formula	case	functional	remark	mixing enthalpy ΔH_mix with respect to Hf₃ZrSe₈ and ZrSn₃Se₈ in the same 2D structure [meV/atom]
HfSe₈Sn₂Zr	nanosheet	PBEsol	doubtful: the cell and its end members may not have kept one structure	22.52
Hf₂Se₈SnZr	nanosheet	MACE-MPA-0 (machine-learned potential)	doubtful: the cell and its end members may not have kept one structure	20.32